Computed values

[binary-encounter-Bethe (BEB) theory on G0W0 levels//ωB97X-D3(BJ)] gaseous PO2H, name: hydridodioxophosphorus (remark: not checked against measurements): electron ionization (EI) cross-section peak energy = 90 eV
[r2SCAN+rVV10] otherwise unpassivated Ge(001)-(2×1), reaction Si2H5* → SiH(SiH3)* + H* (decomposition of an adsorbed fragment; the group's H moves to a surface Ge atom that is bonded to its site, and its Si atom bonds to a surface Ge atom that is bonded to its site) at neighbouring atoms of two dimers in one row (Ge-Si2H5 and Ge-H), 2.56 nm² cell (remark: not checked against measurements): ΔEr (product at best site found) = -0.10 eV
[RPBE on r2SCAN geometries] initially clean asymmetric-dimer Si(100)-p(2×2) with HF added to a coverage of 3.4 × 10¹⁴ cm⁻², recoil ejection of H from the surface, kick along the outward normal to the H atom, which has 1 H-Si bond to the surface and lies 0.08 Å below the highest atom, 1.18 nm² cell at 0 K (remark: the same calculation in r2SCAN missed its lab check on differences between elements' cohesive energies): unrelaxed binding energy of H (cost of removal as a neutral atom, all atoms fixed) = 3.34 eV
[DD-PBE0 on HSE06 geometries] BN (boron nitride) (F-43m), defect pair of a vacancy on the B sublattice and Si replacing B, charge +1, spin 3/2, about Cs symmetry: total spin population on the B atoms = -0.03 electrons, total spin population on the N atoms = 3.03 electrons, total spin population on the Si atoms = 0.00 electrons
[r2SCAN] amorphous oxide with a metal composition of In:Ga:Zn = 2:3:1, Ga atom (bonded to 4 O; 3.84 Å from the defect) at an O vacancy with one H 3.4 Å away (charge -1; as H on metal; the missing O was bonded to 2 In, 1 Ga and 1 Zn; the metals nearest to the vacant site are In at 1.5 Å, In at 1.8 Å, In at 2.6 Å, In at 2.8 Å and Ga at 3.4 Å) (remark: such values missed their lab check; a learned potential made the glass; metals trap two of the electrons, and in HSE06 such forms are almost never as stable as charge +1): ⁷¹Ga NMR quadrupolar coupling parameter C_Q = 19.2 MHz, asymmetry parameter of the nuclear quadrupole interaction = 0.40
[RPBE on r2SCAN geometries] HfC (hafnium carbide) (Fm-3m), Si diffusing by the vacancy mechanism, on Hf's site, paired with a vacancy of Hf, rich limits set by the pure elements or spontaneous vacancies, ignoring other compounds (remark: the same calculation in r2SCAN missed its lab check; a lower path may be missing; diffusion in real samples may be far faster): diffusion activation energy at the equilibrium vacancy concentration under Hf-rich conditions = 9.51 eV, diffusion activation energy at the equilibrium vacancy concentration under C-rich conditions = 8.38 eV
[RPBE//rev-vdW-DF2] reaction Ti(N(CH3)2)4* → Ti(CH3NCH2)(N(CH3)2)3* + H* on Si-terminated C54-TiSi2(111) precovered with 8.8 Si per nm², 1.82 nm² cell (remark: the search may have missed a lower arrangement of the layer): TS energy vs. gas-phase reactant = 1.39 eV
[r2SCAN+rVV10 with HSE06 band edges] CdMg3Te4 (P-43m), Be replacing Mg, an ordered alloy: stable dopant charge state q (the only one) = 0.00 e
[DD-PBE0 on HSE06 geometries] α-Al2O3 (R-3c), Ca on Al's site next to N on O's site, charge +1, spin 1/2, about C1 symmetry, nucleus: Al with 6 O at 1.83 to 2.01 Å, 2.63 Å from the atom with the most spin (remark: this charge is never the stable one): quadrupole coupling constant CQ(²⁷Al) = 1.75 MHz, integrated spin magnetization in the atom's Voronoi volume = 0.004 electrons
[PBEsol] one In adatom at the triangular-microfaceted B step of the Ag(111) surface (remark: the same calculation in r2SCAN+rVV10 missed its lab check on barriers): Ea for hopping on the upper terrace = 0.049 eV, edge-diffusion activation barrier at the lower step edge (hop mechanism) = 0.273 eV, Ea for step descent by hopping (initial state at the upper step edge) = 0.327 eV, saddle-point energy for hopping down the step relative to the terrace-diffusion saddle point = 0.271 eV, downhill exchange barrier at the step, from the upper edge = 0.108 eV, additional step-edge barrier for exchange descent, taken as descent saddle energy minus terrace saddle energy = 0.052 eV
[r2SCAN on r2SCAN+rVV10 geometries] wurtzite ZnO(10-10) face after fluorination to 11.9 F atoms per nm², C atom (in CH3; bonded to 3 H, and to Zn of the surface) of reacted InMe3 (split into C2H6In (on F and O) and CH3 (on Zn)), coverage 0.75 per nm² (remark: the surface is metastable, as it has a lower form; other products may be lower): ground-state QTAIM charge of C = -0.37 e, Q_Bader of C (final state, incl. core-hole charge) = -1.22 e, Bader electrons gained by the adsorbate upon core-hole creation (overestimates the charge transfer) = 0.44
[PBE0-D3(BJ)/SMD//B3LYP-D4] acid hydrolysis of the Ga–N bond in the GaN cluster model Ga(OH)F(H2O)-NHGa(OH)2(H2O) by aqueous H3O⁺, 3 further explicit waters, etchant at 1 mol/L, hydrolysis (remark: this method missed its lab check; includes the metal's uptake of water; the metal may hold too few waters; forms with a further bridge, which can be much lower, were left out): ΔG(separated reactants → reactant complex) at 25 °C = -13.5 kJ/mol, G_rel(TS) referenced to separated reactants, Ga-N bond cleavage plus H transfer, 25 °C = 47.4 kJ/mol, ΔG of the product complex vs. separated reactants (25 °C) = -30.3 kJ/mol